oxygen vacancy near the interface of silicon (001) with SiO₂, 0.0 Å into the Si from interface 1, total charge 0, reaction: Si-Si + H2O → Si-OH + H-Si by DFT-HSE06 (remark: one path at one site in one model; the bonds that change differ from those named; may include a change elsewhere in the stack; not checked against measurements) -> energy of the reaction-path starting point relative to the neutral site and H₂O at infinite separation 0.13 eV, TS energy referenced to the separated reactants, neutral site and gas-phase H₂O 2.24 eV, ΔEFS vs. neutral site + H₂O(g) 0.00 eV